{"formula": "SrSi6", "sg": "#63", "case": "Ni_Si center (site 2 of 3), substituted fraction x = 1/36", "xc": "WC", "density of states N(E) averaged over approximately EF ± 0.4 eV [states/eV per atom]": 0.308}
{"formula": "Cu3SbS4", "sg": "Pmn21", "case": "Bi substituting for S (site 3 of 3), 1 in 16", "xc": "PBEsol", "density of states N(E) averaged over approximately EF ± 0.4 eV [states/eV per atom]": 0.388}
{"formula": "La12Y3Sc", "sg": "P4/mmm", "xc": "vdW-DF-cx", "density of states N(E) averaged over approximately EF ± 0.4 eV [states/eV per atom]": 1.515}
{"formula": "Ca5Zn2Al", "sg": "#69", "xc": "r2SCAN", "density of states N(E) averaged over approximately EF ± 0.4 eV [states/eV per atom]": 0.759}
{"formula": "HfTaS2Se2", "sg": "#164", "xc": "HSE06+D3(BJ)", "density of states N(E) averaged over approximately EF ± 0.4 eV [states/eV per atom]": 0.261}
{"formula": "Ti3Sn", "sg": "#221", "case": "Zr_Sn center, substituted fraction x = 1/8", "xc": "r2SCAN", "density of states N(E) averaged over approximately EF ± 0.4 eV [states/eV per atom]": 1.278}
{"formula": "LaYAsSb", "sg": "#160", "xc": "BEEF-vdW", "density of states N(E) averaged over approximately EF ± 0.4 eV [states/eV per atom]": 0.166}
{"formula": "Cu3AsSe4", "sg": "I-42m", "case": "Ca substituting for Cu (site 1 of 2), 1 in 12", "xc": "PBEsol", "density of states N(E) averaged over approximately EF ± 0.4 eV [states/eV per atom]": 0.390}
{"formula": "Heusler MnCo2Ge", "case": "Cd_Mn center, doped with 25% cadmium", "xc": "r2SCAN", "density of states N(E) averaged over approximately EF ± 0.4 eV [states/eV per atom]": 0.509, "spin polarisation in the vicinity of the Fermi level [%]": 16.34, "total spin magnetic moment of the cell [Bohr magnetons]": 15.7, "largest local magnetic moment (spin contribution) [Bohr magnetons]": 3.181}
{"formula": "Zr2Cu2Zn", "sg": "P4/mbm", "case": "Li substituting for Zn, 1 in 6", "xc": "r2SCAN+SOC", "density of states N(E) averaged over approximately EF ± 0.4 eV [states/eV per atom]": 0.851}
{"formula": "HfTi2Mn8Zn", "sg": "P3m1", "case": "W substituting for Mn (next to 3 Hf, 6 Mn and 3 Ti), 12.5% W", "xc": "PBEsol", "density of states N(E) averaged over approximately EF ± 0.4 eV [states/eV per atom]": 1.092}
{"formula": "Co4MnAlGa2", "sg": "#123", "xc": "r2SCAN", "density of states N(E) averaged over approximately EF ± 0.4 eV [states/eV per atom]": 0.633, "spin polarisation in the vicinity of the Fermi level [%]": 18.37, "largest local magnetic moment (spin contribution) [Bohr magnetons]": 3.313, "energy relative to the composition-weighted average of Co2MnGa and Co2AlGa in their Fm-3m forms [meV per atom]": 8.765}
{"formula": "HfCoSi", "sg": "#62", "case": "Mo_Co center, substituted fraction x = 1/8", "xc": "PBEsol", "density of states N(E) averaged over approximately EF ± 0.4 eV [states/eV per atom]": 0.679}
{"formula": "LiBa5Nb4O15", "sg": "#166", "case": "W_Nb center (3-fold site), substituted fraction x = 1/4", "xc": "LDA", "density of states N(E) averaged over approximately EF ± 0.4 eV [states/eV per atom]": 0.163}
{"formula": "La2CuSi2", "sg": "#12", "case": "Sb_Si center (3-fold site), substituted fraction x = 1/12", "xc": "WC", "density of states N(E) averaged over approximately EF ± 0.4 eV [states/eV per atom]": 0.641}
{"formula": "MgCr4S8", "sg": "#166", "xc": "mBEEF", "density of states N(E) averaged over approximately EF ± 0.4 eV [states/eV per atom]": 0.400, "spin polarisation in the vicinity of the Fermi level [%]": 77.60, "largest local magnetic moment (spin contribution) [Bohr magnetons]": 3.005}